At the r²SCAN level, MoV [Cmmm, no. 65] shows a magnetic moment per atom of 0.00 μ_B/atom. At the Boltzmann equation in the hybrid HSE06 level, Y2NS [R-3m, no. 166] shows a relative weight of the Wigner coherence term in κ_lat at room temperature (BTE with the HSE06 hybrid functional) of 0.44 % and an average phonon broadening relative to mode frequency at room temperature from the BTE with the HSE06 hybrid functional of 0.97 %. At the r²SCAN level, melilite-type ZnSr2Ge2O7 shows a D_calc of 4.67 g cm⁻³, an energy relative to the most stable decomposition products of -19 meV/atom and an E_coh of 5.12 eV atom⁻¹. At the r²SCAN+rVV10 level, SnPdSe2 [Imma, no. 74] shows a magnetic moment per atom of 0.00 μ_B/atom. According to r²SCAN+rVV10, Cd5SeS4 [P21] has a compression modulus of 61 GPa. According to HSE, ferroelectric lithium tantalate [R3c, no. 161] has a highest Γ-point phonon frequency without LO–TO splitting (HSE06) of 933 cm^-1, a maximum IR mode intensity calculated with HSE06 of 1780 km/mol per formula unit, a ΣI_IR/V (all modes, HSE06) of 134.68 km/mol per Å³, a relative contribution of the most intense peak to the total infrared intensity at the HSE06 level of 25 % and a frequency ω of the mode with the highest IR intensity at the HSE06 level of 588 cm^-1. At the r²SCAN level, Ru2GeP (011) [P21/m, no. 11] shows a surface formation energy of 1.74 J m-2. According to r²SCAN, CeCdIn [P-3m1] has a shear modulus G of 36 GPa and a modulus of elasticity in tension of 89 GPa. At the HSE level, CaGa2O4 (calcium gallate) [P21/m, no. 11] shows a calculated Eg of 5.18 eV. At the strained cells' levels (r²SCAN, without spin-orbit coupling) level, BeGeAs2 [I-42d, no. 122] shows an electron DP constant of 1.3 eV. At the r²SCAN+rVV10 level, NiSc2Si (001) [Amm2, no. 38] (spin polarization neglected) shows a surface formation energy of 1.26 J m-2. At the r²SCAN+D4 level, ZnAlF5·2H2O [Imma, no. 74] shows a D_calc of 3.11 g cm⁻³ and an energy relative to the most stable decomposition products of -6 meV/atom. At the AMSET without the carriers' screening of phonons (r²SCAN's bands fitted to HSE06's, with spin-orbit coupling) level, Ba3V2O8 [R-3m] shows an AMSET electron drift mobility at T = 900 K of 0.0 cm²/(V s), a peak n-type thermoelectric power factor S²σ at 900 K from AMSET of 0.9 μW/(cm K²), a S (AMSET, ne = 10¹⁹ cm⁻³, T = 900 K) of -573 μV/K, a zT_max (n-type, 900 K, assumed κ_lat) of 0.08, an electron drift mobility along the second-best axis at T = 900 K from AMSET of 0.0 cm²/(V s) and an electron POP scattering rate at 900 K (undoped crystal) of 2253.6 per ps. At the r²SCAN, for the best-conducting or the mean polarisation level, Al4Fe5Si [C2/m, no. 12] (wavelength: 633, thickness: 10) (remark: above a zero of ε1 at 0.97 eV that is too damped to count) shows a lowest plasmon energy ħω_p (highest-conductivity or averaged polarization) of 20.31 eV. According to GGA-PBEsol, PdSbSe [P213, no. 198] has a resistivity of a square wire of width 8 nm at room temperature of 77.9 μΩ-cm. At the r²SCANh level, Rb2W2O7 (rubidium ditungstate) [P21/c, no. 14] shows a magnetic moment per atom of 0.00 μ_B/atom. At the Boltzmann equation in r²SCAN level, LaCa2NaF8 [I4/mmm, no. 139] shows a relative coherence contribution to the lattice thermal conductivity at room temperature (BTE, r2SCAN) of 17.00 %, a ratio of maximum to minimum directional lattice thermal conductivity at room temperature from the Boltzmann transport equation with the r2SCAN functional of 1.03, a lowest directional κL at room temperature (r2SCAN, phonon BTE) of 3.24 W m⁻¹ K⁻¹, an average frequency-normalised phonon linewidth at room temperature (Boltzmann transport, r2SCAN) of 4.60 % and an average lattice thermal conductivity at room temperature (r2SCAN) of 3.31 W m⁻¹ K⁻¹. According to r²SCAN, AlInCu2SeS3 [P1, no. 1] has a largest eigenvalue of κ_lat (r2SCAN, phonon BTE, T = 300 K) of 5.90 W m⁻¹ K⁻¹. According to HSEsol, PbTlBr3 [Cmcm, no. 63] has a magnetic moment per atom of 0.00 μ_B/atom. At the HSE level, pyrochlore Sc2Mn2O7 shows a calculated Eg of 2.95 eV. According to r²SCAN+rVV10, LaSbS3 [P21/c, no. 14] (remark: without LO-TO splitting) has a highest phonon wavenumber at q = 0 (without LO–TO splitting) of 364 cm^-1. At the AMSET (on r²SCAN's bands) level, α-hafnium oxide phosphate [C2/m, no. 12] shows an electron mobility (μe) in the PD of 6.5 cm²/(V s) and a mobility μp of holes in the photodiode material of 2.9 cm²/(V s). At the r²SCAN level, Ga5Rh3Y2 (211) [Ibam, no. 72] shows a WF of 3.99 eV. According to r²SCAN with the coupling to phonons, Zr2InN [P63/mmc] has an electronic heat capacity coefficient calculated with r2SCAN, after any correction for spin-orbit interaction of 5.49 mJ/(mol K²).